## a-InGaZnO4, O atom (bonded to 2 In and 2 Zn; 3.59 Å from the defect) at an O vacancy holding two H (charge +2; as one H on metal and a hydroxyl; the missing O was bonded to 3 In; nearest metals In at 2.0 Å, In at 2.1 Å, In at 2.3 Å, Zn at 3.1 Å and In at 3.2 Å)
LAK on r²SCAN geometries results
remark: such values missed their lab check; a learned potential made the glass
electric quadrupole coupling constant C_Q of the O-17 nucleus: 1.94 MHz

## gaseous SF2, name: sulfur difluoride
ωB97M-V//ωB97X-D3(BJ) results
energy of the optimised cation relative to the vertically ionised molecule: -0.29 eV

## the aqueous cleavage of the Ge-Ge bond of GeH(GeH3)(SiH3)-GeH3 (a cluster model of SiGe) by F⁻, 3 further explicit waters, etchant at 1 mol/L, direct path with no adduct
PBE0-D3(BJ)/SMD//B3LYP-D4 results
remark: this method missed its lab check; ωB97M-V's barriers for Ge and SiGe are far above those from measured etch rates
ΔG‡(25 °C, largest rise from reactants or any earlier minimum): 169.7 kJ mol⁻¹
common logarithm of the transition-state theory (TST) rate per bond per second in 1 molar etchant at 25 °C: -16.9

## fluorine incorporated in place of oxygen in an amorphous In-Ga-O network (In-to-Ga ratio of 1 to 2), at an O site originally bonded to Ga at 1.83 Å, In at 2.06 Å, In at 2.15 Å
DD-PBE0 results
remark: a learned potential made the glass; not checked against measurements; one site in one model
(+/−) charge transition level below the CBM: 0.41 eV

## gas-phase reaction SbH2(iPr) → SbH + C3H8
CCSD(T)//PBE0-D3(BJ) results
remark: not checked against measurements; the products need a change of spin
enthalpy of activation at 298 K (one step): 170.7 kJ mol⁻¹

## gas-phase reaction Ru(CO)4(N2) → Ru(CO)4 + N2
r²SCAN-D4//PBE0-D3(BJ) results
remark: this method missed its lab check
BDE at 298 K: 48.6 kJ mol⁻¹

## OH- and NH-terminated β-Si3N4(0001) (6.0 OH/nm², 6.0 NH/nm²), reaction O-H* + Hf(OtBu)4 → O-Hf(OtBu)3* + tBuOH (Hf(OtBu)4 = tetrakis(tert-butoxo)hafnium), 1.50 nm² cell
optB88-vdW//r²SCAN+rVV10 results
remark: r2SCAN+rVV10 missed its lab check on barriers; the slab has a lower form
activation energy from the adsorbed state: 0.42 eV
ETS − E(separated reactants): -0.93 eV

## amorphous SiCN:H dielectric whose H atomic fraction is 39% (represented by Si36N22C28H54), reaction Si-H + CH3OH → Si-OCH3 + H2 of one molecule with one Si-H bond, at one 1.49 Å bond picked as typical, with the attacked Si bonded to 2 H and 2 C, and the leaving H to 1 Si
transition-state theory on r²SCAN+rVV10 results
remark: not checked against measurements; the glass is a bond-switching model; no tunnelling or back reaction
base-10 logarithm of the ZPE-inclusive rate prefactor in s⁻¹ at 25 °C: 13.9
log10(k/s⁻¹) at 400 °C, with the molecule already next to the bond: -1.0
log₁₀ k_eff (effective rate per bond in s⁻¹, equilibrium with 1 bar gas, 400 °C): -5.1
base-10 logarithm of the ZPE-inclusive rate prefactor in s⁻¹ at 400 °C: 12.8
log10(k/s⁻¹) at 900 °C, with the molecule already next to the bond: 4.5
log₁₀ k_eff (effective rate per bond in s⁻¹, equilibrium with 1 bar gas, 900 °C): -0.9

## SiCl3F adsorbed on Si-terminated tetragonal MoSi2(112)
RPBE//rev-vdW-DF2 results
remark: the same calculation in rev-vdW-DF2 missed its lab check
adsorption energy, with more negative values meaning stronger binding: 0.20 eV
formation energy referenced to gas-phase HF, SiH4, HCl and H2: -3.01 eV

## monoclinic HfO2(001) film with Ti3AlC(001) top and bottom electrodes, O atom (bonded to 2 Hf at 2.02 to 2.04 Å and 1 La at 2.45 Å; bonded to the added La; 4.9 Å into the monoclinic HfO2(001) from the electrode's outer plane) at La on Hf's site (2.8 Å into the monoclinic HfO2(001) from the electrode's outer plane) in a stack
PBEsol ΔSCF on r²SCAN geometries results
remark: atoms' shifts narrowly missed their lab check; one small model of the interface; the stack's own moments are left out
ΔBE (O 1s, same atom, with defect minus without): -0.34 eV
O 1s binding-energy shift excluding final-state screening, vs. the same atom with no defect: -0.36 eV
final-state term of ΔEB(O 1s) relative to the same atom in the defect-free model: 0.02 eV

## α-cristobalite SiO2(101) slab with single (Q3) silanols at a coverage of 4.9 nm⁻², Hf atom (bonded to 4 O, and to 2 O of the surface) of intact adsorbed Hf(OMe)4, coverage 0.61 per nm²
HSE06 ΔSCF on r²SCAN+rVV10 geometries results
remark: not checked against measurements; less sure for a transition metal in a compound
core-level Hf 4f7/2 binding-energy shift (relative to Hf bonded to 4 O in gaseous Hf(OMe)4): 0.18 eV

## the reaction CH2CHN(CH2)CH2* → CH2CHNCH2* + CH2* on Si-terminated NiSi2(111)
harmonic transition-state theory on r²SCAN+rVV10//rev-vdW-DF2 results
remark: the same calculation in rev-vdW-DF2 missed its lab check on barriers
log10 of the rate constant of the forward reaction in s⁻¹ at 200 °C: -1.1
log10 of the rate constant of the forward reaction in s⁻¹ at 300 °C: 1.5
log10 of the rate constant of the forward reaction in s⁻¹ at 400 °C: 3.4
300 °C reverse rate constant per site at unit coverages, log10(k/s⁻¹): 5.2

## TaBr5 adsorbate on Al3Ta(110), Al-terminated
rev-vdW-DF2 results
shortest bond from adsorbate Ta to surface Ta: 3.04 angstrom
shortest adsorbate-to-substrate Ta–Al bond distance: 3.17 angstrom
shortest adsorbate-to-substrate Br–Al bond distance: 2.46 angstrom
max. Ta-Br bond length (adsorbate): 2.68 angstrom

## unsupported (001) nanosheet comprising 6 cationic layers of t-HfO2 (P42/nmc), indexed on a 3.6 × 3.6 × 5.2 Å cell, with 2 × (O added as a peroxide) on each face per 25 Å² cell
HSE06 on r²SCAN+rVV10 geometries results
remark: not checked against measurements
relative energy of the parent bulk polymorph, referenced to bulk monoclinic P21/c: 154.7 meV per cation

## near-interface Si_C defect in SiO2/4H-SiC(1-100), 0.2 Å into the amorphous SiO2 from interface 1, at a site bonded to 1 O + 3 Si, Fermi level at the VBM of 4H-SiC, against Si and graphite
hybrid DFT (HSE06) results
remark: one site in one model; not checked against measurements
formation energy of the +1 charge state: 0.07 eV
formation energy of the 0 charge state: 0.58 eV
formation energy of the -1 charge state: 4.21 eV
formation energy of the -2 charge state: 8.21 eV

## rutile TiO2 with 2 Sc for Ti and 1 O vacancy in 8 formula units, lowest arrangement found, (001) film at 0% biaxial strain, space group Imm2, the ideal rutile cell's axes a ≤ b, single domain at 0 K and fixed strain
r²SCAN+rVV10 with PBEsol's Born charges and ε∞ results
remark: this method missed its lab check; undoped rutile TiO2 comes out much too soft
relative permittivity normal to the film between −1 and +1 MV/cm: 39.2
induced out-of-plane polarisation at a field of 1 MV/cm: 3.38 μC cm⁻²
stored energy density U (E = 1 MV/cm, out of plane): 1.69 J/cm³

## surface reaction Al(CH3)2BrCl_ads → Al(CH3)BrCl_ads + CH3_ads on Al3Ti(110), Al termination
RPBE//rev-vdW-DF2 results
activation barrier relative to the adsorbed reactant: 1.13 eV

## Al(C2H5)3_ad → Al(C2H5)2_ad + C2H5_ad on CuAl2(001) (θ phase, Al-terminated, 1.1 preadsorbed acac/nm²), 1.83 nm² cell, acac: acetylacetonate
optB88-vdW//rev-vdW-DF2 results
remark: the same calculation in rev-vdW-DF2 missed its lab check on clean surfaces' barriers; the surface itself rearranges; it may split as it lands
activation barrier relative to the adsorbed reactant: 0.28 eV

## clean Ru(0001) surface, reaction Hf(NMe2)4 → C8H23HfN4* + H* (by C-H scission; Hf(NMe2)4 = tetrakis(dimethylamido)hafnium) at a full inhibitor layer of hexanethiol (bound by HexSH → C6H13S* + ½ H2; 5.7 per nm²), less one molecule per cell,, 1.57 nm² cell
rev-vdW-DF2//r²SCAN+rVV10 results
remark: not checked against measurements; from a constrained structure, not a true saddle
ETS − E(separated reactants): 3.73 eV
activation energy from the adsorbed state: 4.39 eV
shift of the transition-state energy by the inhibitor, inhibited less uninhibited surface, each at its best site: 6.57 eV

## gas-phase reaction Ti(OEt)4 → Ti(OEt)3 + OEt
a collision-limit estimate on r²SCAN-D4//PBE0-D3(BJ) results
remark: not checked against measurements
upper limit of log10 k∞ (k∞ in s⁻¹) at 200 °C: -22.5
upper limit of log10 k∞ (k∞ in s⁻¹) at 300 °C: -14.9
upper limit of log10 k∞ (k∞ in s⁻¹) at 400 °C: -9.5

## amorphous 2:3:1 indium-gallium-zinc oxide, O atom (bonded to 1 In, 2 Ga and 1 Zn; 3.23 Å from the defect) at interstitial H (charge +1; as a hydroxyl; nearest metals Ga at 2.6 Å, In at 2.6 Å, Ga at 2.7 Å, In at 2.8 Å and In at 3.0 Å)
HSE06 on r²SCAN geometries results
remark: such values missed their lab check; a learned potential made the glass
electric quadrupole coupling constant C_Q of the O-17 nucleus: 4.35 MHz

## bare Ir(111) vs. a-SiO2 (4.1 OH/nm²), initial uptake of HfCl4 with no inhibitor, precursor at 10 Pa
transition-state theory on rev-vdW-DF2//r²SCAN+rVV10 (no better than guessing on published processes) results
remark: this method missed its lab check on sticking probabilities; first steps on ideal surfaces, not a film's selectivity; one patch of a glass that a learned potential made; the slab has a lower form; this approach missed its lab check on selectivity; uptake on Ir(111) may be too high
orders of magnitude by which uptake on Ir(111) is faster than on SiO2 at 150 °C: 0.1

## loss of the cyclic C(CH2)CHCHCHCH ligand from adsorbed Ir(cyclo-C(CH2)CHCHCHCH) to the Ir(111) surface, leaving Ir*
harmonic transition-state theory on rev-vdW-DF2 results
remark: this method missed its lab check on barriers
log10 of the rate constant of the forward reaction in s⁻¹ at 200 °C: 1.9
log10 of the rate constant of the forward reaction in s⁻¹ at 300 °C: 3.6
log10 of the rate constant of the forward reaction in s⁻¹ at 400 °C: 4.7
300 °C reverse rate constant per site at unit coverages, log10(k/s⁻¹): 4.9

## isolated Al⁰–Tl⁰ atom pair, lowest electronic state found, relative to the separate atoms
scalar-relativistic Hartree-Fock results
remark: not checked against measurements
energy relative to the separated atoms at R = 0.25 Å: 9887.6 eV
energy relative to the separated atoms at R = 0.3 Å: 6353.6 eV
energy relative to the separated atoms at R = 0.35 Å: 4289.9 eV
energy relative to the separated atoms at R = 0.4 Å: 3000.4 eV
energy relative to the separated atoms at R = 0.45 Å: 2143.4 eV
energy relative to the separated atoms at R = 0.5 Å: 1558.5 eV

## dissociative attachment process e + CF3Cl → F⁻ + CF2Cl in the gas phase
PBE0-D3(BJ)//ωB97X-D3(BJ) results
remark: not checked against measurements
thermochemical onset at 0 K: 1.87 eV

## pyrite-type RhSe2 [Pa-3], r2SCAN structure
HSE06 + Boltzmann transport with a constant mean free path results
remark: the same calculation in r2SCAN missed its lab check
low-field ordinary Hall constant at 295 K (positive if hole-like): -2.32 ×10⁻¹⁰ m³/C

## Ni_4 cluster supported on a WSe2 monolayer, lowest form found, unreacted with the surface
r²SCAN+rVV10 results
remark: this method missed its lab check; rests on an intact structure that is metastable against reacting with the surface
binding energy per atom relative to isolated adatoms (positive = bound): 0.16 eV
detachment energy of one atom to an isolated adatom: 0.21 eV
formation energy per atom relative to the bulk metal: 2.10 eV
Eb/n relative to isolated gas-phase atoms (positive = bound): 2.75 eV
splitting energy into 2-atom + 2-atom adsorbed clusters: 0.48 eV

## gas-phase ion-pair formation e⁻ + Fe(allyl) → Fe⁺ + allyl⁻ + e⁻
ωB97M-V//ωB97X-D3(BJ) results
remark: not checked against measurements; a ground state's spin is unsure
thermochemical onset at 0 K: 8.67 eV

## fluorinated (0001)-oriented alpha-phase Al2O3, fluorine areal density 15.3×10¹⁴ cm⁻², reaction Al* + 3 F* + 2 H2O(g) → Al vacancy + AlF(OH)2(g) + 2 HF(g) at a top Al atom (originally bonded to 3 O and 3 F), 1.37 nm² cell
RPBE//r²SCAN+rVV10 results
remark: r2SCAN+rVV10 missed its lab check on which materials etch
ΔE_overall per atom removed: 3.40 eV

## Mg2Ni3Si Laves phase
DFT (PBEsol) results
remark: not checked against measurements
ρ₀λ product along a (constant mean free path approximation): 29.1 ×10⁻¹⁶ Ω m²
ρ₀λ product along c (constant mean free path approximation): 9.08 ×10⁻¹⁶ Ω m²
direction-averaged ρ₀λ product (constant mean free path approximation): 16.8 ×10⁻¹⁶ Ω m²

## Σ25 (430)[001] symmetric tilt grain boundary in CsCl-type RhAl
DFT (PBEsol) results
remark: not checked against measurements; may depend on the cell's size
work of separation of the interface: 3.04 J m⁻²

## gas-phase reaction ZrCl3(OtBu) → ZrCl3(OH) + Me2C=CH2
transition-state theory on r²SCAN-D4//PBE0-D3(BJ) results
remark: not checked against measurements
log10 of the HPL rate constant k∞ in s⁻¹ at 200 °C: -6.1
log10 of the HPL rate constant k∞ in s⁻¹ at 300 °C: -2.6
log10 of the HPL rate constant k∞ in s⁻¹ at 400 °C: -0.1